In6As5Sb (Pm), cadmium-on-indium substitution (Cd_In) (site 3 of 6), with 16.7% cadmium by PBE+rVV10L -> calculated gap between the highest occupied and lowest unoccupied levels 0.000 eV
Sn2GeSSe5, antimony-on-tin substitution (Sb_Sn) (next to 2 S and 4 Se) in a sheet, substitution level 1/6 by GGA-PBEsol -> calculated gap between the highest occupied and lowest unoccupied levels 0.000 eV
InAlPAs (Pm), neutral aluminum self-interstitial (Al_i), 24-atom host supercell by optB88-vdW -> calculated gap between the highest occupied and lowest unoccupied levels 0.000 eV
Sn2GeSi5 (Cm), aluminum-on-silicon substitution (Al_Si) (site 1 of 3), with 10% aluminum by GGA-PBE -> calculated gap between the highest occupied and lowest unoccupied levels 0.000 eV
α-quartz germania, neutral germanium vacancy (V_Ge), 27-atom host supercell by PBE0@PBE -> calculated gap between the highest occupied and lowest unoccupied levels 1.507 eV, total magnetic moment per cell 4 Bohr magnetons, largest atomic spin magnetic moment 0.609 Bohr magnetons
InGaAsSb (R3m), tin-on-arsenic substitution (Sn_As), with 25% tin by GGA-PBE -> calculated gap between the highest occupied and lowest unoccupied levels 0.000 eV
Hf3Si3N8 (R3), neutral hafnium vacancy (V_Hf), 28-atom host supercell by GGA-PBEsol (remark: doubtful) -> calculated gap between the highest occupied and lowest unoccupied levels 0.000 eV
GeSb4Te4 (P-3m1), bismuth-on-antimony substitution (Bi_Sb) (6-fold site), substitution level 1/16 by HSE06 -> calculated gap between the highest occupied and lowest unoccupied levels 0.086 eV